* alpha-Ge, complex formed by a substitutional N impurity and interstitial O, net spin 0 μB at charge +1 and 1 μB at charge 0: HSE mass-weighted displacement ΔQ between the charge states (+1/0) 5.89 amu^½ Å, largest displacement of an atom between the charge states (+1/0) 0.54 Å
* Zn_i near the amorphous SiO2/amorphous InGaZnO4 interface, model 2, 3.9 Å into the amorphous SiO2 from interface 2, bonded to 3 O at charge +2, unbonded at charge 0: HSE (remark: one site in one model; not converged with the cell's size; its depth differs with its charge; this method missed its lab check) effective correlation energy U (charge +1) -0.68 eV
* gaseous InMe(SMe), name: (methanethiolato)(methyl)indium: G0W0@ωB97X-D3(BJ)//ωB97X-D3(BJ) (remark: not checked against measurements) binding energy of occupied level 13 (counted from the highest, with levels of like energy grouped) 23.8 eV, binding energy of occupied level 14 (counted from the highest, with levels of like energy grouped) 24.2 eV, binding energy of occupied level 15 (counted from the highest, with levels of like energy grouped) 24.3 eV
* wurtzite OZn, Os-for-Zn substitution, net spin 2 μB at charge +2 and 3 μB at charge +1, in a metastable form at charge +2: DD-r²SCAN (remark: the spin is unsure) transition level above valence band (+2/+1) 2.39 eV, transition level below conduction band (+2/+1) 0.96 eV
* amorphous In-Zn oxide (In:Zn = 1:5), O atom (bonded to 2 In and 1 Zn; 3.61 Å from the defect) at interstitial H (charge +1; as a hydroxyl; nearest metals Zn at 2.4 Å, Zn at 2.4 Å, Zn at 2.5 Å, Zn at 2.8 Å and Zn at 2.8 Å): HSE06 on r²SCAN geometries (remark: such values missed their lab check; a learned potential made the glass) quadrupole coupling C_Q of ¹⁷O 5.20 MHz
* Ge atom inserted into amorphous Ru46W28N26, relaxed from the largest voids, mean over sites: r²SCAN (remark: this method missed its lab check; a learned potential made the glass; other atoms move most in some hops; single hops understate the barrier to diffusion) barrier of the easiest single hop 1.35 eV
* atomic sulfur (one atom) on free-standing pristine ML 1H-WSe2: r²SCAN+rVV10 (remark: r2SCAN+rVV10 missed the one such barrier measured; bonds of the sheet break open; the guest pulls one of the sheet's atoms from its place) energy relative to the free atom (at the transition state for passing through) 2.41 eV
* O vacancy near the SiO2 interface on the polar faces of 4H-SiC (model 3), 0.6 Å into the amorphous SiO2 from interface 2, the C face, (000-1), of 4H-SiC against SiO2, total charge +1, reaction: among the atoms of Si-H-C, a step that breaks C-H and Si-H and forms C-Si and O-H: r²SCAN (remark: one path at one site in one model; a more direct path may be much lower; the reactants have a lower arrangement; not checked against measurements) forward barrier 0.65 eV
* otherwise bare Ge(001)-(2×1), reaction SiH2Cl* → SiHCl* + H* (decomposition of an adsorbed fragment; the group's H moves to a surface Ge atom that is two bonds from its site, and its Si atom bonds to a surface Ge atom that is two bonds from its site) at the two atoms of one dimer (Ge-SiH2Cl and Sn-Cl), 2.56 nm² cell: r²SCAN+rVV10 (remark: not checked against measurements; the reference surface relaxed to a lower form) reaction energy (to the product, at the best site found) -0.14 eV
* cubic C (Fd-3m), substitutional Rh impurity, net spin 0 μB at charge +1 and 1 μB at charge 0: HSE mass-weighted displacement ΔQ between the charge states (+1/0) 1.44 amu^½ Å, largest displacement of an atom between the charge states (+1/0) 0.14 Å
* the reaction SiH3CH3* → SiH2CH3* + H* on Ru/Si-terminated CsCl-type RuSi(110) precovered with 2.1 tmm per nm², 0.97 nm² cell, tmm: trimethylenemethane: RPBE//rev-vdW-DF2 reverse activation barrier from the separately adsorbed products 0.72 eV, energy of the transition state relative to the gas-phase reactant -0.01 eV, energy of the transition state less that on the clean surface, both relative to the gas 0.47 eV
* alpha-Al2O3 (R-3c), complex formed by a Ca-for-Al substitution and a vacancy on the O sublattice, charge +2, spin 1/2, about C1 symmetry, nucleus: Ca with 8 O at 2.10 to 2.79 Å, part of the defect, 2.78 Å from the atom with the most spin: DD-PBE0 on HSE06 geometries quadrupole coupling eQVzz/h of ⁴³Ca -7.28 MHz, net spin on the atom (in its Voronoi cell) 0.000 electrons
* aqueous reaction NH2OH + H16Si10 (SMILES [SiH2]1[SiH]2[SiH2][SiH]3[SiH2][SiH]1[SiH2][SiH]([SiH2]2)[SiH2]3) → H17NOSi10 (SMILES NO[Si]12[SiH2][SiH]3[SiH2][SiH]([SiH2][SiH]([SiH2]3)[SiH2]1)[SiH2]2) + H2, undissociated molecules at 1 mol/L in pure water, no explicit solvent: ωB97M-V/SMD//B3LYP-D4 (remark: checked against only a few measurements) Gibbs energy of reaction at 25 °C -30.6 kJ/mol, electronic energy of reaction -30.0 kJ/mol
* wet-chemical step in which aqueous OH⁻ breaks the Si-Br bond on post-halogen-etch silicon (modeled as the cluster Si(SiH3)3-Br), 3 further explicit waters, etchant at 1 mol/L, direct path with no adduct: ωB97M-V/C-PCM//B3LYP-D4 (remark: this method missed its lab check; rough, as its top isn't a saddle) Gibbs energy barrier at 25 °C (largest rise from the reactants or any minimum reached first) 36.5 kJ/mol, log10 of the Eyring rate per bond in s⁻¹ (25 °C, 1 mol/L of etchant) 6.4
* zinc blende AlN with Ca on 6.25% of the cation sites and compensating vacancies on 2.08% of the N sites, stress-free, one quasi-random Al45Ca3N47 cell: r²SCAN+rVV10 (remark: not checked against measurements) energy relative to the wurtzite phase 58.9 meV per formula unit
* amorphous In-Ga oxide (In:Ga = 2:1), O atom (bonded to 3 In and 1 Ga; 2.80 Å from the defect) at an O vacancy holding two H (charge +2; as one H on metal and a hydroxyl; the missing O was bonded to 2 In and 1 Ga; nearest metals Ga at 1.9 Å, In at 2.2 Å, In at 2.2 Å, In at 3.4 Å and In at 3.7 Å): LAK on r²SCAN geometries (remark: such values missed their lab check; a learned potential made the glass) quadrupole coupling C_Q of ¹⁷O -2.87 MHz